First-principles data

Calculations on monoclinic TaMoS$_3$Te [P2/m] with HSE06+D3(BJ) (remark: doubtful: the cells may differ in a second way, such as a distortion that only some of them made, so their differences needn't come from the stated change) yield an electronic DOS in a window of about ±0.4 eV centered on the Fermi energy of 0.296 states/eV per atom.

Calculations on the point defect Fe$_{\mathrm{Pt}}$ in niggliite (PtSn) (1 in 16) with DFT-PBEsol yield a ΔE$_{sub}$ of 1.5 eV.

Calculations on the point defect Cd$_{\mathrm{Al}}$ (5-fold site) in andalusite (Al$_2$SiO$_5$) (1 in 8) with hybrid DFT (HSE06) yield a theoretical maximum bandgap in the neighbourhood of the Fermi energy of 4.786 eV, a theoretical HOMO-LUMO gap of 1.204 eV, a total spin magnetic moment of the cell of 1 Bohr magnetons and a largest atomic spin magnetic moment of 0.248 Bohr magnetons. As measured, undoped Al2SiO5 (andalusite, Pnnm) has a band gap of 9.2 eV (300 K, normal-incidence specular reflectance).

Calculations on cubic Co$_2$Al$_3$Si [Fd$\bar{3}$m] with DFT-PBEsol yield a ν (Hill average) of 0.242.

Calculations on the point defect Bi$_{\mathrm{Zr}}$ (8-fold site) in Mn5Si3-type Zr$_5$Si$_3$ (10% Bi) with DFT (r2SCAN) yield a cell length a of 8.076 angstrom, a lattice constant c of 5.596 angstrom, an average distance from the dopant site to its 8 nearest neighbors of 2.930 angstrom and a ΔV$_{atom}$/V$_{atom}$ of 2.481 %.

Calculations on the point defect V$_{\mathrm{Au}}$ (q = 0) (site 3 of 5) in tetragonal Au$_{12}$AgZn$_3$ [P4/mmm] (32-atom cell) with hybrid DFT (HSE06) yield an electronic DOS in a window of about ±0.4 eV centered on the Fermi energy of 0.237 states/eV per atom.

Calculations on monoclinic TlInSe(100) [C2/m] (5.4 Å film) with hybrid DFT (HSE06) yield a theoretical minimum direct band gap of 1.706 eV.

Calculations on the point defect Pd$_{\mathrm{Ni}}$ (site 5 of 5) in monoclinic Mn$_4$Fe$_3$Ni$_5$ [Cm] (1 in 15) with DFT (r2SCAN) (remark: not the ground state) yield a cell length a of 8.306 angstrom, a cell parameter along the b axis of 3.662 angstrom, a lattice constant c of 10.37 angstrom, an average distance from the dopant site to its 12 nearest neighbors of 2.619 angstrom and a ΔV$_{atom}$/V$_{atom}$ of 1.315 %.

Calculations on the point defect Si$_{\mathrm{Ge}}$ in orthorhombic Co$_3$Ga$_2$Ge [Cmmm] (1 in 4) with optPBE-vdW yield an electronic DOS in a window of about ±0.4 eV centered on the Fermi energy of 0.564 states/eV per atom, a spin polarisation near the Fermi level of 15.95 %, a total spin magnetic moment of the cell of 5.785 Bohr magnetons and a largest atomic spin magnetic moment of 0.549 Bohr magnetons.

With PET-OMAD-S (machine-learned potential), we obtain for tetragonal Ca$_3$PClBr$_2$ [P4/mmm] a volume of 27 Å^3/atom.

With M05-2X, we obtain for CsSrCl3 [P4/mbm] a theoretical maximum bandgap in the neighbourhood of the Fermi energy of 8.914 eV and a theoretical HOMO-LUMO gap of 8.914 eV.

With HISS, we obtain for orthorhombic Hf$_2$CuSi$_4$ [Cmcm] an electronic DOS in a window of about ±0.4 eV centered on the Fermi energy of 0.193 states/eV per atom.

Calculations on trigonal Ru$_2$CoNi$_3$(11$\bar{2}$0) [P3m1] (7.8 Å film) with DFT-PBEsol yield a magnetization M of 0.5 Bohr magnetons per atom.

Calculations on triclinic AgAu$_3$Hg$_4$Se$_2$S$_2$ [P1] with hybrid DFT (HSE06) (remark: doubtful: it includes the strain energy of another functional's geometry) yield a ΔH$_{mix}$ relative to AgAu$_3$Hg$_4$S$_4$ (P$\bar{1}$) and AgAu$_3$Hg$_4$Se$_4$ (P$\bar{1}$) of 1.224 meV atom⁻¹.

Calculations on Pb substituting for In in InAl5P3Sb3 [P3m1] (1 in 4) with r2SCAN+rVV10 (remark: doubtful) yield a ΔE$_{sub}$ of 1.0 eV.

With hybrid DFT (HSE06), we obtain for the point defect Ge$_{\mathrm{Sn}}$ (site 1 of 2) in orthorhombic Ni$_8$AgCu$_4$Sn$_3$ [Pmmm] (1 in 6) (remark: doubtful: it includes the strain energy of another functional's geometry) a ΔE$_{sub}$ of -0.2 eV.

Calculations on a 2D sheet of monoclinic Hf$_2$TaSe$_4$Te$_2$ [C2/m] (1 layer) with SCAN+rVV10 yield a work function φ of 4.8 eV.

Calculations on the (110) surface of WPt3Cu2 [P4/mmm] (5.9 Å film) with DFT-PBEsol yield a work function φ of 5.2 eV.

Calculations on monoclinic Sc$_6$SiSe$_5$(010) [C2/m] (5.7 Å film) with hybrid DFT (HSE06) yield an electronic DOS in a window of about ±0.2 eV centered on the Fermi energy of 0.316 states/eV per atom.

With DFT (r2SCAN), we obtain for the point defect Cd$_{\mathrm{Ga}}$ (site 1 of 3) in orthorhombic Mg$_2$CuGa$_8$ [Cmmm] (1 in 24) a cell length a of 5.918 angstrom, a cell parameter along the b axis of 5.943 angstrom, a lattice constant c of 10.91 angstrom, an average distance from the dopant site to its 12 nearest neighbors of 2.999 angstrom and a ΔV$_{atom}$/V$_{atom}$ of 0.870 %.

With DFT (r2SCAN), we obtain for orthorhombic In$_5$N$_2$PAs$_2$(100) [Imm2] (3.9 Å film) an IP of 5.5 eV.

With DFT-PBEsol, we obtain for a (110)-oriented slab of NbRhAl$_2$ (about 8 Å thick (on the ordered crystal's own axes)) an electronic DOS in a window of about ±0.2 eV centered on the Fermi energy of 0.636 states/eV per atom.

Calculations on tetragonal SrPd$_4$In$_6$ [I$\bar{4}$2m] with r2SCAN+D3(BJ)-ATM yield a ΔH$_f$ of -0.6 eV per atom.

With hybrid DFT (HSE06), we obtain for a (001) film of IrRh2 (about 11 Å thick) an electronic DOS in a window of about ±0.2 eV centered on the Fermi energy of 0.933 states/eV per atom.